Within DFT (r2SCAN), La2ZnTiO6 in R-3 is found to have an E_hull of 10 meV per atom, a cohesive energy Ec of 6.37 eV per atom and a D_calc of 6.59 g/cm³.
Within DFT (r2SCAN), rhombohedral Ba4CdRe2O12 in R3m, No. 160 is found to have a me* (∥ ab) of 1.9 mₑ and an electron effective mass along c of 16 mₑ.
Within DFT (r2SCAN), trigonal Rb2MgMnH6 in P-3m1, No. 164 is found to have a rubidium electric field gradient (Vzz) of 4.59 ×10²¹ V/m², a ηQ(Rb) of 0.26, an absolute value of the nuclear quadrupole coupling constant of rubidium of 14.8 MHz, a position of the highest-frequency peak in the rubidium NQR spectrum of 7.49 MHz, a magnesium electric field gradient (Vzz) of -4.31 ×10²¹ V/m² and a ηQ(Mg) of 0.05.
Within r2SCAN+U, orthorhombic Ba2CrO4 in Pnma, No. 62 is found to have an electron effective mass m* of 1.40 mₑ.
orthorhombic Mg2ZrIr3 in Cmmm, No. 65 was studied in DFT (r2SCAN), where its free-carrier plasma energy without interband screening equals 5.63 eV, its minimum unscreened plasma energy over polarizations equals 5.56 eV, its lowest plasmon energy ħω_pl equals 15.85 eV, its localized surface plasmon resonance quality factor −ε1/ε2 at 633 nm equals 0.19, its solar absorptivity of the opaque material equals 41 % and its light transmittance τv of a 10 nm layer equals 27 %.
Within DFT (r2SCAN), tetragonal Hf2ZnIn in I4/mmm, No. 139 is found to have an interband ε2 at 0.5 eV of 65, an interband ε2 at 0.75 eV of 39, an interband ε2 at 1 eV of 21, an interband ε2 at 1.25 eV of 19, an interband ε2 at 1.5 eV of 18 and an interband ε2 at 2 eV of 15.
Within r2SCAN+U, orthorhombic Rb2CuF4 in Cmce, No. 64 is found to have a fully spin-polarised energy range at the top of the valence band of 0.04 eV and a spin splitting between the conduction band edges of 2.15 eV.
Within r2SCAN+rVV10, TaSe5 in Cmcm is found to have a N(EF) with SOC of 0.24 per eV per atom.